Computed values

DFT-HSE06 run on alpha-Ga₂O₃, Ag incorporated on the Ga sublattice (AgGa) finished: maximum stable charge state, q_max = 2 e, lowest stable charge state q = -2 e
DD-RSH-CAM run on wurtzite GaN (space group P63mc), vanadium (V, which isn't a vacancy) on Ga's site (remark: a further charge may be stable; this method missed its lab check) finished: maximum stable charge state, q_max = 2 e, lowest stable charge state q = 0.00 e
DD-RSH-CAM run on sphalerite ZnSe, interstitial Mg (Mgᵢ) (remark: a further charge may be stable; a lower state may be missing; this method missed its lab check) finished: maximum stable charge state, q_max = 2 e, lowest stable charge state q = 0.00 e
DFT-HSE06 run on alpha-quartz GeO₂ (space group P3₁21, trigonal), P incorporated on the O sublattice (PO) (remark: a further charge may be stable; not checked against measurements) finished: maximum stable charge state, q_max = 5 e, lowest stable charge state q = -1 e